Co3NiSi8 (Cmmm), -1% uniaxial strain along [100]
functional: PET-OMat-S (machine-learned potential)
strain energy: 0.694 meV per atom
σ$_{uniaxial}$ (tensile > 0): -1.731 GPa

monoclinic YAlSi$_2$O$_7$ (C2)
functional: DFT (PBEsol)
average electron effective mass: 0.48 mₑ

rhombohedral MgGeP$_2$ (R-3m)
functional: DFT (PBEsol)
DOS within ~0.2 eV of E$_F$: 0.485 states/eV per atom
mean carrier speed at the Fermi energy: 5.808 10⁵ m/s

Fe4PtPdNi2 (Pmm2), -4.5% biaxial strain in the (100) plane, other dimensions held
functional: DFT (PBEsol)
remark: doubtful
DOS within ~0.2 eV of E$_F$: 0.898 states/eV per atom
strain energy: 80.20 meV per atom